DFT results

Q: What does r²SCAN+rVV10//rev-vdW-DF2 give for CH3CH2CH2 adsorbed on (10-11)-oriented ε-TaN terminated by nitrogen atoms (remark: the same calculation in rev-vdW-DF2 missed its lab check)?
A: The E_form using CH4 gas and H2 gas as references is 0.67 eV.

Task: estimate the r2SCAN meta-GGA result for a Zn atom (bonded to 4 O at 1.96 to 2.02 Å) in amorphous Ga-Zn oxide (Ga:Zn = 1:5) (defect-free, quenched sample 2) (remark: such values missed their lab check; a learned potential made the glass).
Answer: ⁶⁷Zn NMR quadrupolar coupling parameter C_Q -14.2 MHz and quadrupolar asymmetry 0.63

Task: estimate the optB88-vdW//r²SCAN+rVV10 result for tricarbonyl(2,3-dimethylbutadiene)ruthenium adsorbed on amorphous Al2O3 with 7.2×10¹⁴ OH/cm² (lateral cell area: 1.11 nm²) (remark: not checked against measurements; one patch of a glass that a learned potential made; the slab has a lower form).
Answer: molecular ΔE_ads (negative for binding) -1.13 eV

Q: What does r²SCAN+rVV10 give for one Ca atom on free-standing pristine monolayer InSe (where it lands, in a periodic sheet of 64 atoms) (remark: the spin state depends on the k-mesh)?
A: The HOMO level, with the atom-side vacuum level as zero is -3.53 eV and the lowest unoccupied level relative to vacuum on the atom side is -3.02 eV.

Task: estimate the ωB97M-V//ωB97X-D3(BJ) result for gaseous SbOF3 (name: trifluorooxoantimony) (remark: not checked against measurements).
Answer: VIE 12.14 eV, adiabatic ionization energy (AIE) 11.52 eV, E(neutral) − E(anion) with both at the neutral equilibrium geometry 1.81 eV, adiabatic EA 2.94 eV and anion vertical detachment energy 4.48 eV

Task: estimate the LDA on r²SCAN+rVV10 geometries result for a wurtzite AlN(0001) film sandwiched between Ti-terminated TiN(111) electrodes under short-circuit conditions (12 cation monolayers, single-domain state, abrupt contacts to rs-TiN strained onto the film) (remark: the same calculation in HSE06 missed its lab check; sensitive to spin).
Answer: electron barrier Φ_e at the interface with negative bound polarization charge 1.93 eV, Φ_n (P pointing toward the interface) 2.19 eV, hole barrier Φ_h at the interface with negative bound polarization charge 2.40 eV and Schottky barrier for holes Φ_Bp (P toward the contact) 2.14 eV

Q: What does r²SCAN+rVV10 give for tetrakis(ethylmethylamido)hafnium adsorbed on amorphous MoO3 with 4.1 OH/nm² (model of the native oxide on Mo) (lateral cell area: 1.46 nm²) (remark: an electron probably moves on adsorption; one patch of a glass that a learned potential made)?
A: The shift in the slab cell's dipole moment caused by adsorption (positive end towards vacuum counted as positive) is 1.26 e Å, the ZPVE contribution to the adsorption energy is 0.05 eV and the molar entropy of adsorption (harmonic) at 250 °C and 1 bar is -211 J/(mol K).

Task: estimate the HSE06 on r²SCAN geometries result for an O atom (bonded to 1 In, 1 Ga and 1 Zn; 3.36 Å from the defect) at an O vacancy holding one H (charge -1; as H on metal; the missing O was bonded to 2 In, 1 Ga and 1 Zn; nearest metals Ga at 1.7 Å, Zn at 2.6 Å, In at 2.6 Å, In at 3.0 Å and Zn at 3.4 Å) in low-density amorphous InGaZnO4 (4.75 g/cm³) (remark: such values missed their lab check; a learned potential made the glass; it may ionize in a larger cell; metals trap two of the electrons, and in HSE06 such forms are almost never as stable as charge +1; includes a lasting rearrangement of the glass).
Answer: oxygen-17 quadrupolar coupling C_Q 5.81 MHz

Q: What does r2SCAN meta-GGA give for an O atom (bonded to 4 In; 3.84 Å from the defect) at interstitial H (charge +1; as a hydroxyl; nearest metals In at 2.6 Å, In at 2.7 Å, In at 2.7 Å, Ga at 2.9 Å and In at 3.0 Å) in amorphous In-Ga-Zn oxide (In:Ga:Zn = 10:1:1) (remark: such values missed their lab check; a learned potential made the glass)?
A: The oxygen-17 quadrupolar coupling C_Q is 2.14 MHz and the quadrupolar asymmetry is 0.72.

Task: estimate the HSE06 ΔSCF on r²SCAN+rVV10 geometries result for a C atom (bonded to H, O and 2 C) of intact adsorbed AlMe2(OiPr) on NH2/NH-terminated a-Si3N4 (4.3 NH2 nm⁻², 4.3 NH nm⁻²) (adsorption density 0.86 nm⁻²) (remark: not checked against measurements; one small patch, and a learned potential made the glass; the surface is metastable, as it has a lower form).
Answer: C 1s binding energy shift relative to C bonded to H, O and 2 C in gas-phase AlMe2(OiPr) -1.73 eV

Task: estimate the B2GP-PLYP-D3(BJ)//ωB97X-D3(BJ) result for the gas-phase bond cleavage of CHF=CF giving C2F2 + H (parent molecule: 1,2-difluorovinyl radical) (remark: not checked against measurements).
Answer: bond dissociation energy (BDE) at 0 K 2.63 eV

Q: What does HSE06 on r²SCAN geometries give for an O atom (bonded to 3 In; 3.00 Å from the defect) at an O vacancy holding one H (charge +1; as H on metal; the missing O was bonded to 2 In and 1 Ga; nearest metals In at 1.9 Å, In at 2.1 Å, Ga at 2.6 Å, Ga at 3.1 Å and Ga at 3.3 Å) in amorphous In-Ga-O with In:Ga = 2:1 (remark: such values missed their lab check; a learned potential made the glass)?
A: The oxygen-17 quadrupolar coupling C_Q is 3.45 MHz.

Task: estimate the ωB97M-V//ωB97X-D3(BJ) result for the gas-phase electron-impact dissociative ionization PbCl4 + e⁻ → Cl⁺ + PbCl3 + 2e⁻ (remark: not checked against measurements).
Answer: thermochemical onset at 0 K 15.57 eV

Q: What does rev-vdW-DF2//r²SCAN+rVV10 give for the etch step HCl(g) → Cl (on 1 Mo) + H (on 1 N) (HCl splitting its H-Cl bond, starting over Mo and N) on pristine β-Mo2N(001) (lateral cell area of 1.44 nm²) (remark: not checked against measurements; its electronic state is in doubt; r2SCAN+rVV10's magnetism here may be an artefact; the surface is metastable, as it has a lower form)?
A: The binding energy of the reactant on the surface before reaction (negative if bound) is -0.40 eV and the reaction energy from the separated reactants to the product is -0.97 eV.

Q: What does optB88-vdW//rev-vdW-DF2 give for the (021) surface plane of orthorhombic scandium monosilicide (ScSi) (Cmcm, #63) (outer planes as cut: Si/Si/Sc/Sc at depths of 0.0/0.5/1.6/1.8 Å, axes: 4.0 × 9.9 × 3.7 Å) (remark: not checked against measurements)?
A: The surface energy γ (at mid-range chemical potentials) is 2.07 J m-2.

Task: estimate the B2GP-PLYP-D3(BJ)//ωB97X-D3(BJ) result for the gas-phase dissociation GeH(OH)3 → GeH(OH)2 + OH (remark: not checked against measurements).
Answer: bond dissociation energy (BDE) at 0 K 4.51 eV

Task: estimate the ωB97M-V//ωB97X-D3(BJ) result for the gas-phase ion-pair formation e⁻ + CF3SO3H → SO2(OH)⁻ + CF3⁺ + e⁻ (parent molecule: trifluoromethanesulfonic acid) (remark: not checked against measurements).
Answer: thermochemical onset at 0 K 8.56 eV

Q: What does transition-state theory on CCSD(T)//PBE0-D3(BJ) give for the gas-phase reaction TaCl4(NHiPr) → TaCl4(NH2) + propene (remark: not checked against measurements)?
A: The common logarithm of the unimolecular rate coefficient in the high-pressure limit (s⁻¹), 200 °C is -12.3, the common logarithm of the unimolecular rate coefficient in the high-pressure limit (s⁻¹), 300 °C is -7.6 and the common logarithm of the unimolecular rate coefficient in the high-pressure limit (s⁻¹), 400 °C is -4.4.

Task: estimate the r²SCAN+rVV10 result for monoclinic ZrO2 (P21/c) alloyed with Ce at 9.38% of the metal sites (relaxed lattice parameters and positions (zero stress), one Zr29Ce3O64 SQS, no configurational averaging).
Answer: CN_eff(Ce) 6.7, mean bond length of cerium atoms 2.254 Å, CN_eff(Zr) 6.7, mean bond length of zirconium atoms 2.147 Å, CN_eff(O) 3.4 and mean bond length of oxygen atoms 2.155 Å

Task: estimate the PBE0-D3(BJ)//ωB97X-D3(BJ) result for the gas-phase electron-impact dissociative ionization Ta(SiH3)Cl4 + e⁻ → Cl⁺ + Ta(SiH3)Cl3 + 2e⁻ (remark: not checked against measurements).
Answer: thermochemical onset at 0 K 16.85 eV

Q: What does ωB97M-V//ωB97X-D3(BJ) give for the gas-phase dissociative electron attachment e⁻ + HfF3Cl → HfF2Cl⁻ + F (remark: not checked against measurements)?
A: The thermochemical onset at 0 K is 5.62 eV.

Q: What does rev-vdW-DF2 give for the reaction Ti(HN(CH3)2)(N(CH3)2)N* → Ti(N(CH3)2)N* + HN(CH3)2* on N/Ti-terminated TiN(100) (remark: this method missed its lab check)?
A: The activation barrier relative to the adsorbed reactant is 1.06 eV.

Q: What does r²SCAN-D4//ωB97X-D3(BJ) give for gaseous Mo(CO)(PF3)⁻ (doublet, anion of: carbonyl(trifluorophosphine)molybdenum)?
A: The electronic energy of the quartet relative to the doublet is 0.25 eV.

Task: estimate the ωB97M-V//r²SCAN+rVV10 result for MoOCl4 on Si(100)-(2×1) with each dimer atom capped by a single H (adsorbed as the whole molecule, 0.85 per square nanometre) (remark: not checked against measurements; partly dissociated, with a bond stretched by over 18%; at best metastable, as a reacted form is lower in r2SCAN+rVV10; a bond of the surface opens).
Answer: adsorption energy (negative if bound) -2.15 eV